DFT results

1. Heusler LiAg2In, (110) slab, 7.1 Å thick film: PBE (remark: doubtful: the cell's symmetry or starting geometry may have kept it from a lower structure) work function 4.1 eV
2. SnP2O7 (stannic pyrophosphate) [P-1, No. 2]: HSE03 calculated widest gap near the Fermi level 5.484 eV, calculated gap between filled and empty levels 5.484 eV
3. Co2 Ta1 [Fd-3m, No. 227], Ni-on-Co substitution, 1 in every 16 substituted: r²SCAN+rVV10 (remark: doubtful) net spin moment of the cell 22.01 μB
4. Al4 Ni3 Pt1 [P4/mmm, No. 123], (110) slab, 8.2 Å thick film: LDA work function 4.8 eV
5. CuAl3 [C2/m]: PBEsol lattice constant a 9.009 Å, lattice constant b 2.798 Å, lattice constant c 4.766 Å
6. HfSSe [P2/m], sheet, 1 layer: HSE06@PBE ionization energy 6.2 eV
7. Ga2Ge2O7 [C2/c], (001) surface, 4.6 Å film: PBE ionization energy 6.9 eV
8. beta-GaAlO3 [C2/m, No. 12], (100) slab, 17.7 Å thick film: PBE surface energy 0.6 J/m2
9. Ga4Al2N5P [P3m1], neutral Ga vacancy (site 3 of 4), 36-atom cell: r2SCAN density of states within about 0.4 eV of the Fermi level 0.062 states/eV per atom
10. BaSrTi2O6 (BST 50/50) [Cm, No. 8], neutral missing Ti atom (site 2 of 2), supercell size: 30 atoms: PBEsol calculated widest gap near the Fermi level 1.710 eV, calculated gap between filled and empty levels 0.000 eV; vs lab value: Ba0.5Sr0.5TiO3 (alloy, Pm-3m): optical gap = 3.05 eV (film, spin-coated at 5500 rpm on Si(100), annealed 850 C, reflectance Tauc plot)
11. As1 Ga1 In1 P1 [P3m1, No. 156], (11-20) slab, 8.1 Å thick film: PBEsol calculated smallest direct gap 1.435 eV
12. Al4 Ni1 Zn1 [I422, No. 97], (100) slab, 6.0 Å thick film: LDA (remark: doubtful: it includes the strain energy of another functional's geometry) surface energy 1.3 J/m2
13. Ba1 Bi1 Br1 O2 [I4mm, No. 107], (100) slab, 6.1 Å thick film: PBE electron affinity 3.1 eV
14. B2 cerium monotelluride: LDA formation energy -1.2 eV/atom; vs lab value: CeTe (Fm-3m): formation enthalpy = -72 kcal/mol, or -1.56 eV/atom (298 K)
15. C2 Nb1 Ta1 [P-6m2, No. 187]: PBE density of states within about 0.4 eV of the Fermi level 0.372 states/eV per atom
16. Al1 N3 Sc2 [Immm, No. 71], (001) slab, 4.6 Å thick film: PBEsol mean distance to the nearest neighbour 2.083 Å, distance between the film's outermost nuclei 2.896 Å, shortest distance between two atoms 2.060 Å
17. Ge1 Si1 Ti1 [F222, No. 22], (110) slab, 8.4 Å thick film: PW91 (remark: doubtful: it includes the strain energy of another functional's geometry) surface energy 1.8 J/m2
18. C6 Nb1 Ta2 Ti3 [P2/m, No. 10]: LDA (VWN) density of states within about 0.4 eV of the Fermi level 0.299 states/eV per atom
19. MnFeNi [I4mm], (110) surface, 5.2 Å film: MEAM (force field) surface energy 2.0 J/m2
20. Al4 As1 P3 [Cm, No. 8], (010) slab, 3.9 Å thick film: HSE06 calculated band gap 2.9 eV
21. B2 LuAu [Pm-3m], (110) surface, 12.3 Å film: PET-OMat-S (machine-learned potential) surface energy 1.0 J/m2
22. Fe2 Ni1 [P-3m1, No. 164], (0001) slab, 12.1 Å thick film: PBEsol density of states within about 0.2 eV of the Fermi level 1.172 states/eV per atom, spin polarisation near the Fermi level -72.35 %, largest spin moment on one atom 2.961 μB
23. Mg1 O2 Zn1 [Cmmm, No. 65], (010) slab, 7.9 Å thick film: PBEsol (remark: doubtful: it includes the strain energy of another functional's geometry) surface energy 3.3 J/m2
24. MoSeTe [P63mc]: LDA elastic constant C13 14.84 GPa, elastic constant C33 54.96 GPa, elastic constant C44 20.79 GPa, Poisson's ratio (Hill average) 0.209